With r²SCAN, we obtain for a monoclinic ordered Ta0.5Nb0.5Ru(100) slab [No. 10] (t_film = 4.5 Å) (remark: doubtful: it includes the strain energy of another functional's geometry) a γ_surf of 2.22 J/m^2.
Calculations on a tetragonal NaZnSb(100) slab [No. 129] (t_film = 8.8 Å) with WC yield a γ_surf of 0.50 J/m^2.
With GGA-PBE, we obtain for a MnP-type NiSi(001) slab [No. 62] (t_film = 11.2 Å) a γ_surf of 1.83 J/m^2.
Calculations on a rhombohedral In2NP(11-20) slab [No. 160] (t_film = 5.7 Å) with GGA-PBEsol yield a γ_surf of 0.72 J/m^2.
Calculations on a B2 AlPt(110) slab (t_film = 6.5 Å) with EAM (force field) yield a γ_surf of 1.49 J/m^2.
With LDA, we obtain for a rhombohedral AgCrS2(11-20) slab [No. 160] (t_film = 5.2 Å) (remark: doubtful: it includes the strain energy of another functional's geometry) a γ_surf of 0.99 J/m^2.
With PBE+D3, we obtain for a trigonal ordered Mg0.5Cd0.5S(11-20) slab [No. 156] (t_film = 6.1 Å) (remark: doubtful: it includes the strain energy of another functional's geometry) a γ_surf of 0.64 J/m^2.
Calculations on a D019 NbCo3(0001) slab (t_film = 4.1 Å) with rSCAN (remark: doubtful: it includes the strain energy of another functional's geometry) yield a γ_surf of 2.81 J/m^2.
Calculations on an orthorhombic WMoC(010) slab [No. 18] (t_film = 7.8 Å) with GGA-PBE yield a γ_surf of 3.27 J/m^2.
Experimentally, W (Im-3m) has a mean surface energy of 2.9 J/m². Calculations on the (001) surface of W [Pm-3n] (5.7 Å film) with EAM (force field) yield a γ_surf of 2.38 J/m^2.
With GGA-PBE, we obtain for a trigonal InAlNSb(11-20) slab [No. 156] (t_film = 7.7 Å) (remark: doubtful: it includes the strain energy of another functional's geometry) a γ_surf of 0.13 J/m^2.
Calculations on an orthorhombic ordered PdGe0.5Si0.5(010) slab [No. 31] (t_film = 11.6 Å) with GGA-PBEsol (remark: doubtful: it includes the strain energy of another functional's geometry) yield a γ_surf of 1.50 J/m^2.
With GGA-PBE, we obtain for the (010) surface of Pt2GeSi [P21/m] (3.7 Å film) a γ_surf of 0.87 J/m^2.
Calculations on a monoclinic TiMoAl6(010) slab [No. 12] (t_film = 7.6 Å) with EAM (force field) yield a γ_surf of 1.09 J/m^2.
With MACE-MPA-0 (machine-learned potential), we obtain for an orthorhombic TiNbSi4(010) slab [No. 38] (t_film = 5.3 Å) a γ_surf of 2.07 J/m^2.
With MACE-MPA-0 (machine-learned potential), we obtain for an orthorhombic ordered Sc0.5Ga0.5N(010) slab [No. 59] (t_film = 4.5 Å) a γ_surf of 0.86 J/m^2.
With GGA-PBE, we obtain for a ferroelectric LiNbO3(11-20) slab [No. 161] (t_film = 10.4 Å) a γ_surf of 0.92 J/m^2.
With PET-OMat-S (machine-learned potential), we obtain for the (11-20) surface of wurtzite BP [P63mc] (9.5 Å film) a γ_surf of 1.69 J/m^2.
Calculations on a tetragonal Pt2Si(100) slab [No. 139] (t_film = 9.8 Å) with GGA-PBE (remark: doubtful: it includes the strain energy of another functional's geometry) yield a γ_surf of 1.58 J/m^2.
With GGA-PBEsol, we obtain for an orthorhombic Ag3PS4(100) slab [No. 31] (t_film = 11.3 Å) a γ_surf of 0.32 J/m^2.
With vdW-DF, we obtain for an orthorhombic ordered Sc0.6In0.2Al0.2N(010) slab [No. 44] (t_film = 4.5 Å) (remark: doubtful: it includes the strain energy of another functional's geometry) a γ_surf of 0.98 J/m^2.
Calculations on a B1 ZnO(001) slab (t_film = 12.8 Å) with WC (remark: doubtful: it includes the strain energy of another functional's geometry) yield a γ_surf of 0.78 J/m^2.
With GGA-PBEsol, we obtain for a rhombohedral ordered Ta0.5Nb0.5C(11-20) slab [No. 166] (t_film = 9.4 Å) a γ_surf of 3.46 J/m^2.
Calculations on a tetragonal ordered HgSe0.8Te0.2(100) slab [No. 119] (t_film = 8.8 Å) with PBEsol+D3 yield a γ_surf of 0.36 J/m^2.
Experiment gives SiO2 (amorphous) a mean surface energy of 0.259 J/m² (296 K, surface enthalpy, dried precipitated silica gel, heat of solution calorimetry). Calculations on the (001) facet of low cristobalite (SiO2) (t_film = 8.6 Å) with BKS (force field) yield a γ_surf of 3.12 J/m^2.
Calculations on a trigonal SnGe2SeTe2(11-20) slab [No. 156] (t_film = 6.3 Å) with GGA-PBEsol yield a γ_surf of 0.42 J/m^2.
With MACE-MPA-0 (machine-learned potential), we obtain for the (010) surface of demicheleite-(I) (BiSI) [Pnma] (8.4 Å film) a γ_surf of 0.21 J/m^2.
Calculations on the (110) surface of TaWMo2 [Fm-3m] (6.7 Å film) with r²SCAN+SOC (remark: doubtful: it includes the strain energy of another functional's geometry) yield a γ_surf of 3.26 J/m^2.
Calculations on a tetragonal SrCdGeTe4(100) slab [No. 111] (t_film = 12.6 Å) with PBEsol+D3 (remark: doubtful: it includes the strain energy of another functional's geometry) yield a γ_surf of 0.40 J/m^2.
Calculations on an orthorhombic TiWO5(100) slab [No. 31] (t_film = 7.6 Å) with GGA-PBE yield a γ_surf of 0.44 J/m^2.
With MEAM (force field), we obtain for a D03-ordered Fe3Al(110) slab (t_film = 4.0 Å) a γ_surf of 2.08 J/m^2.
Calculations on an orthorhombic ordered Zr0.5Ti0.5Si2(010) slab [No. 38] (t_film = 5.4 Å) with MACE-MPA-0 (machine-learned potential) yield a γ_surf of 1.98 J/m^2.